Calculated properties

Formula & Symmetry & Case & Method & Result \\
\hline
Fe1 Ga2 Si1 & P6$_{3}$/mmc, no. 194 & under biaxial strain of -3.6% in the (0001) plane & DFT-PBEsol & density of states within about 0.2 eV of the Fermi level 0.423 states/eV per atom; energy relative to the unstrained cell 42.23 meV/atom; mean in-plane stress, positive in tension -15.28 GPa \\
Pd2 V1 W1 & Cmmm, no. 65 & - & DFT (LDA) & density of states within about 0.2 eV of the Fermi level 0.858 states/eV per atom; mean Fermi velocity 3.684 10⁵ m/s \\
rhombohedral titanium aluminum hydride (TiAlH6) & R-3, #148 & on the lattice of CrAlH6 & DFT-PBEsol & density of states within about 0.2 eV of the Fermi level 0.393 states/eV per atom; spin polarisation near the Fermi level 94.64 %; largest spin moment on one atom 0.599 μB \\
Ag1 Ir1 Te4 & P2/m, no. 10 & P = 1 GPa & DFT-r2SCAN & density of states within about 0.2 eV of the Fermi level 0.282 states/eV per atom \\
C1 Ge1 Si1 & Imm2, no. 44 & under uniaxial strain of +3% in the [100] direction, other dimensions fixed & DFT-r2SCAN & density of states within about 0.2 eV of the Fermi level 0.017 states/eV per atom; energy relative to the unstrained cell 11.24 meV/atom; uniaxial stress, positive in tension 8.281 GPa \\
IrNiCuAl & F-43m & - & WC & density of states within about 0.2 eV of the Fermi level 0.474 states/eV per atom; mean Fermi velocity 4.301 10⁵ m/s \\
Al1 Co2 La2 Si1 & P4mm, no. 99 & - & DFT-HSE06 & density of states within about 0.2 eV of the Fermi level 0.369 states/eV per atom \\
In1 Nb3 & Cmmm, no. 65 & - & LAK & density of states within about 0.2 eV of the Fermi level 0.900 states/eV per atom; mean Fermi velocity 4.417 10⁵ m/s \\